ScTl2InBr6 (space group R3), Se substituting for Br (site 2 of 2), 1 in 18 by HSE06 (remark: doubtful: a label or description may not fit the structure that was computed) => average distance from the dopant site to its nearest neighbor 2.604 angstrom
AgBC4N4 (space group P-43m, cubic), substitutional As impurity at the C site, 1/16 substitution by PBEsol => average distance from the dopant site to its nearest neighbor 1.611 angstrom, relative variation of the volume per atom 3.893 %